Computed values

1. freestanding (100)-oriented antipolar Pbca ZrO₂ thin film with a thickness of 6 cation layers, indexed on a 10.1 × 5.3 × 5.1 Å cell, with 1 NH3 taken up on each face per 27 Å² cell: PBEsol on r2SCAN+rVV10 geometries (remark: not checked against measurements; the bare film is only metastable) binding energy per adsorbed NH₃ relative to the pristine film (negative for favorable binding) -1.421 eV
2. unsupported 8-cation-layer (011) slab cleaved from ferroelectric o-HfO₂ (Pca21), polar axis c, with 2 × (F⁻ added on the positive face and O replaced by F on the negative face) per 37 Å² cell: PBEsol on r2SCAN+rVV10 geometries (remark: not checked against measurements; includes the effect of the field from its faces' net charge; the bare film is only metastable; it may have no barrier to the lower form; only metastable) energy change relative to the clean slab per surface charge pair added, with HF uptake and H₂O release (negative if favourable) -2.324 eV